First-principles data

Sr-substituted polar orthorhombic ZrO2 with Sr on 6.25% of cation sites and 3.12% of the O sites vacant to compensate it, (001) film, +2% epitaxial strain, one Zr30Sr2O62 SQS supercell by r²SCAN+rVV10 -> effective coordination number of Sr 6.3, mean bond length of Sr 2.473 Å, effective coordination number of Zr 6.3, mean bond length of Zr 2.148 Å, effective coordination number of O 3.2, mean bond length of O 2.152 Å
ZrO2 in the tetragonal P42/nmc structure with Sr replacing 3.12% of the cations, charge-balanced by vacancies on 1.56% of the O sites, on a (111) polar-phase template at 0% epitaxial strain, in its own energetically favored orientation, one Zr31SrO63 quasirandom configuration by r²SCAN+rVV10 -> effective coordination number of Sr 7.2, mean bond length of Sr 2.472 Å, effective coordination number of Zr 6.6, mean bond length of Zr 2.151 Å, effective coordination number of O 3.3, mean bond length of O 2.154 Å
non-polar orthorhombic (Pbcn) HfO2 with Sr on 6.25% of the cation sites and compensating vacancies on 3.12% of the O sites, with the dopants filling adjacent cation planes in turn, normal to the polar phase's b axis, Hf30Sr2O62 periodic cell, no epitaxial constraint, relaxed lattice by r²SCAN+rVV10 -> effective coordination number of Sr 5.8, mean bond length of Sr 2.459 Å, effective coordination number of Hf 5.7, mean bond length of Hf 2.078 Å, effective coordination number of O 2.8, mean bond length of O 2.082 Å
vacancy-compensated Sr-doped HfO2 (monoclinic, P21/c) with 6.25% Sr on cation sites and 3.12% vacancies on O sites, zero stress, one Hf30Sr2O62 special quasirandom structure (SQS) by r²SCAN+rVV10 -> effective coordination number of Sr 5.8, mean bond length of Sr 2.399 Å, effective coordination number of Hf 6.5, mean bond length of Hf 2.119 Å, effective coordination number of O 3.3, mean bond length of O 2.125 Å
HfO2 in the tetragonal P42/nmc structure with Sr replacing 3.12% of the cations, charge-balanced by vacancies on 1.56% of the O sites, on a (001) polar-phase template at -3% epitaxial strain, in its own energetically favored orientation, one Hf31SrO63 quasirandom configuration by r²SCAN+rVV10 (remark: the tetragonal cell is distorted, and is tetragonal only on average) -> effective coordination number of Sr 7.9, mean bond length of Sr 2.504 Å, effective coordination number of Hf 6.6, mean bond length of Hf 2.114 Å, effective coordination number of O 3.4, mean bond length of O 2.116 Å
Ba-doped SrTiO3 perovskite (1 Ba replacing Sr per 4 f.u.), (110) film at -2% biaxial strain, space group Pmm2 by r²SCAN+rVV10 (remark: not checked against measurements; for one orientation of the dopants; its symmetry isn't settled) -> effective coordination number of Sr 11.8, largest displacement of Sr from its ideal site 0.08 Å, mean bond length of Ti 1.937 Å, shortest bond of Ti 1.890 Å, effective coordination number of Ti 5.8, largest displacement of Ti from its ideal site 0.10 Å
(110) SrTiO3/BaTiO3 perovskite SL, Pm structure, 1/3 cation layers per period, no external stress by r²SCAN+rVV10 (remark: not checked against measurements) -> effective coordination number of Sr 11.7, largest displacement of Sr from its ideal site 0.13 Å, mean bond length of Ti 1.955 Å, shortest bond of Ti 1.872 Å, effective coordination number of Ti 5.4, largest displacement of Ti from its ideal site 0.17 Å